Task: estimate the r2SCAN+rVV10 result for one N2 molecule on free-standing graphene with a hexagonal pore made by removing one C6 ring (remark: a lower path may be missing; the gas bonds to the opening on its way, and may stay there; the molecule can also react with the sheet).
Answer: vibrational zero-point correction to the saddle-point energy for permeation, measured from the free gas 0.029 eV